DFT results

the reaction cyclo[CH2CH2CH2CH2CH2CH2]* → cyclo[CH2CH2CH2CH2CH2CH]* + H* on Al-terminated γ-TiAl(110) was studied in r2SCAN+rVV10//rev-vdW-DF2 (remark: the same calculation in rev-vdW-DF2 missed its lab check; the slab's lower magnetic state isn't used), where its activation barrier from the adsorbed reactant equals 1.51 eV and its energy of the transition state relative to the gas-phase reactant equals 1.15 eV.
Within ωB97M-V//ωB97X-D3(BJ), the gas-phase ligand exchange TiCpCl3 + Al(CH3)3 → Ti(CH3)CpCl2 + Al(CH3)2Cl (remark: not checked against measurements) is found to have a reaction enthalpy at 298 K of -16.7 kJ/mol, a Gibbs energy of reaction at 100 °C and 1 bar of -12.8 kJ/mol, a Gibbs energy of reaction at 200 °C and 1 bar of -12.1 kJ/mol, a Gibbs energy of reaction at 300 °C and 1 bar of -11.6 kJ/mol and a Gibbs energy of reaction at 400 °C and 1 bar of -11.1 kJ/mol.
A C atom (bonded to 3 H and C) of intact adsorbed EtOH on clean (-111) face of ZrO2 in the monoclinic phase (coverage 0.75 × 10¹⁴ cm⁻²) was studied in r2SCAN+rVV10, where its bond length C-H equals 1.09 Å, its bond length C-C equals 1.51 Å and its height above the adsorbate-free surface's top heavy atom equals 2.4 Å.
Within DFT (r2SCAN), interstitial Ru (Ru_i) diffusion in HfN (space group Fm-3m, #225) is found to have a Bader charge of Ru (at the transition state) of -0.54 e, a magnetic moment of Ru (at the transition state) of 0.0 μB, a relaxation volume (at the transition state) of 25.9 Å³, a shortest Ru-N distance (at the transition state) of 2.01 Å and a shortest Ru-Hf distance (at the transition state) of 2.20 Å.